1. Li2MoF6 (P312): MACE-MPA-0 (machine-learned potential) Voigt–Reuss–Hill shear modulus 13.31 GPa, isotropic Young's modulus in the Voigt–Reuss–Hill (VRH) scheme 34.87 GPa, elastic stiffness coefficient c11 66.86 GPa, elastic stiffness coefficient c12 29.44 GPa, elastic stiffness coefficient c13 12.34 GPa, elastic stiffness coefficient c33 44.19 GPa
2. In3PAs2 (#119): GFN1-xTB (tight binding) Voigt–Reuss–Hill shear modulus 16.87 GPa, isotropic Young's modulus in the Voigt–Reuss–Hill (VRH) scheme 46.10 GPa, elastic stiffness coefficient c11 84.11 GPa, elastic stiffness coefficient c12 37.84 GPa, elastic stiffness coefficient c13 49.67 GPa, elastic stiffness coefficient c33 73.02 GPa
3. Ta3W2CN4 (P3m1): PET-OMat-S (machine-learned potential) Voigt–Reuss–Hill shear modulus 202.6 GPa, isotropic Young's modulus in the Voigt–Reuss–Hill (VRH) scheme 508.1 GPa, elastic stiffness coefficient c11 629.5 GPa, elastic stiffness coefficient c12 198.8 GPa, elastic stiffness coefficient c13 186.0 GPa, elastic stiffness coefficient c33 702.4 GPa
4. Zr4TiVN6 (#38): PET-OMat-S (machine-learned potential) Voigt–Reuss–Hill shear modulus 119.6 GPa, isotropic Young's modulus in the Voigt–Reuss–Hill (VRH) scheme 306.7 GPa, isotropic Poisson ratio (VRH) 0.283, v_L (polycrystal) 7.623 km/s, isotropic aggregate V_S 4.196 km/s, elastic Debye temperature θ_D 623.0 K